Calculated properties

Compound, System, Theory, Magnetic moment per atom [μB/atom]
KRhF6, "(11-20)-oriented film, about 8 Å thick", r2SCAN meta-GGA, 0.25